KNa2Sb (space group #225) by HSE03 -> computed smallest direct gap 1.365 eV; vs measured: band gap 1.0 eV